Crystal & Symmetry & Functional & Result \\
\hline
CuCrHfS4 & P21/m & DFT-r2SCAN & shortest Cu–S distance 2.23 Å; shortest Cr–S distance 2.38 Å; shortest Hf–S distance 2.52 Å \\
RbAg$_{3}$ZrS$_{4}$ & P$\bar{4}$3m, No. 215 & r2SCAN+rVV10 & shortest Zr–S distance 2.40 Å; shortest Ag–S distance 2.64 Å; shortest Rb–S distance 3.06 Å \\
Zr$_{3}$Co$_{2}$Ru & Cmmm, No. 65 & DFT-r2SCAN & shortest Zr–Co distance 2.78 Å; shortest Zr–Ru distance 2.79 Å \\
Ca$_{12}$Ag$_{6}$In & Im$\bar{3}$, No. 204 & DFT-r2SCAN & nearest-neighbour spacing d(Ag–Ag) 2.74 Å; shortest Ca–Ag distance 2.96 Å; shortest Ca–In distance 3.62 Å \\
Ti$_{2}$CuZn$_{5}$ & I4/mmm, No. 139 & DFT-r2SCAN & shortest Cu–Zn distance 2.59 Å; nearest-neighbour spacing d(Zn–Zn) 2.59 Å; shortest Ti–Zn distance 2.77 Å \\
MgCo$_{4}$O$_{8}$ & C2/m, No. 12 & r2SCAN+U & shortest Co–O distance 1.87 Å; shortest Mg–O distance 2.07 Å \\
FrNiCl$_{3}$ & P6$_{3}$/mmc, No. 194 & r2SCAN+U+rVV10 & shortest Ni–Cl distance 2.42 Å; shortest Fr–Cl distance 3.62 Å \\
Sr$_{6}$Pd$_{2}$Au & P$\bar{3}$1m, No. 162 & DFT-r2SCAN & shortest Sr–Pd distance 3.04 Å; shortest Sr–Au distance 3.16 Å \\